Calculated properties

At the HSE level, CuN₃ (cuprous azide) (I4₁/amd) (under an applied pressure of 2 GPa) shows a calculated minimum vertical band gap of 1.908 eV. In experiments on CuN3 (I41/a) at ambient pressure, the band gap is 4.17 eV. At the OFR2 level, CaSb₂RuO₆ (R3) (uniaxial [0001] strain of -1.5%) shows a net magnetization of 0.20 μ_B/atom. According to GGA-PBEsol, FePt₃Pd₁₂ (P4/mmm) has a density of states within about 0.4 eV of the Fermi energy of 1.422 states/eV per atom, a spin polarization near E_F of -7.86 % and a max. atomic spin moment m_s of 3.260 μB. At the HSE level, Pb₂Sn₆Se₇S (Cm) ((010) plane strained biaxially by -1%) shows a calculated minimum vertical band gap of 1.048 eV. At the r2SCAN+rVV10 level, MoO₃ (molybdic anhydride) (Cmcm) (uniaxial [100] strain of +2%) shows a longest O–X distance (X = first-shell neighbor) of 1.934 Å and an average lateral strain of -0.269 %. According to RPA@r2SCAN, montroydite (HgO) (Pnma) (remark: doubtful: it includes the strain energy of another functional's geometry) has an enthalpy of formation of -0.40 eV atom⁻¹. When HgO (Pnma) is measured, the formation enthalpy is -21.7 kcal/mol (montroydite, red form). According to DFT-LDA, PbWSSe3 (Pm) (remark: doubtful: it includes the strain energy of another functional's geometry) has an enthalpy of formation of -0.27 eV atom⁻¹. According to r²SCAN, V3Zn2 (I4/mmm) has a V/N of 13.4 Å³/atom. According to HSE, Fe (Fm-3m) (spins up-up-down-down) has a net magnetization of 0.00 μ_B/atom. When Fe (phase not stated) is measured, the saturation moment per atom is 2.22 μB (bulk crystalline). According to GGA-PBEsol, V₉MoW (Cm) (under an applied pressure of 4.5 GPa) has a V/N of 13.1 Å³/atom. According to BEEF-vdW, PbHg₅Se₆ (C2/m) (remark: without LO-TO splitting) has a highest-frequency Γ mode without LO–TO splitting of 176 cm-1. At the HSE level, BiAs₃Se₆ (P2₁/m) ((001) plane strained biaxially by -0.75%) shows a V/N of 27.0 Å³/atom.